With DFT-r2SCAN, we obtain for potassium octafluororhenate(VI) (K₂ReF₈) [Pnma, #62] an average spin moment m_s per Re site including the moments it induces of 1 μ_B. Calculations on Ta₃W₂ intermetallic [I4/mmm, #139] with DFT-r2SCAN yield a main component V_zz of the EFG tensor at W of 1.13 ×10²¹ V/m² and an EFG asymmetry parameter η at the W site of 0.00. Calculations on Co3AlSi5 [C2/c] with DFT-r2SCAN yield a bare conduction-electron plasma energy E_p of 5.08 eV, a minimum unscreened ħω_p over polarizations of 4.83 eV, a plasmonic quality factor −ε_1/ε_2 at 633 nm of 0.47, a total solar absorptance of an opaque surface of 39 %, a luminous transmittance of a 10 nm thick film of 53 % and a ⟨ε_2^inter⟩ (800–2500 nm) of 22. With r²SCAN+rVV10, we obtain for C₅H₅BrCuIN₂ [P2₁/c, #14] an electron effective mass along b of 1.5 m₀, an effective mass m_n* for electrons 25° away from the a axis of 5.8 m₀ and an electron effective mass along an axis tilted 9 degrees from [101] of 14 m₀. With DFT-HSE06, we obtain for magnesium manganese chloride (Mg₃MnCl₈) [R3̄m, #166] a max abs(m) in Mn atomic spheres of 4.50 μ_B. With DFT-r2SCAN, we obtain for Mg₄AuGa₃ intermetallic [P4/mmm, #123] a CIELAB lightness of 95, a CIELAB red-green coordinate a* of -4, a b* value of 20 and a colour coordinate C* (CIELAB) of 20. With DFT-HSE06, we obtain for AgLaCaTeSe₂ [Cmcm, #63] a theoretical E_g^dir of 1.79 eV, a theoretical E_g (with SOC) of 1.69 eV and a theoretical direct band gap with SOC of 1.69 eV. Calculations on AuK₄OCl [Cmcm, #63] with r²SCAN+rVV10 yield a mean Bader basin volume V_Bader of K of 22.1 Å^3, a mean Bader basin volume V_Bader of Au of 52.3 Å^3, a mean Bader basin volume V_Bader of O of 19.4 Å^3 and a mean Bader basin volume V_Bader of Cl of 43.5 Å^3.